Calculated properties

| Crystal | Symmetry | Theory | States at the Fermi level [per eV per atom] |
|---|---|---|---|
| Sc₆BiO₁₂ | R3̄, No. 148 | r²SCAN | 0.38 |
| V₃Ta₂Si₄ | P2₁/c, No. 14 | r²SCAN | 0.62 |
| InAu₃Sr₂ | Fmmm, No. 69 | r²SCAN | 0.59 |
| CoY₃C₄ | Immm, No. 71 | r²SCAN | 0.34 |
| TiNbAu6 | C2/m | r²SCAN | 0.51 |
| CaNbRh | P4/nmm | r2SCAN+rVV10 | 0.53 |
| NiRhSn2 | P-3m1 | r²SCAN | 0.43 |
| AuCoSc₃ | Fmmm, No. 69 | r²SCAN | 0.64 |
| AlGaPd₆ | P4/mmm, No. 123 | r²SCAN | 0.77 |
| Ca3Ta3MoN8 | R-3m | r²SCAN | 0.24 |
| MnNi5Rh2 | Pbam | r²SCAN | 1.04 |
| ZnPtY₂ | Fm3̄m, No. 225 | r²SCAN | 0.45 |
| SrMnAsO6 | P312 | r2SCAN+U | 0.20 |
| Ni₅Ti₃P₄ | Pm, No. 6 | r²SCAN | 0.46 |
| Cu₁₃Ge₃WS₁₆ | P4̄3n, No. 218 | r²SCAN | 0.29 |
| Ti3O | P312 | r²SCAN | 0.52 |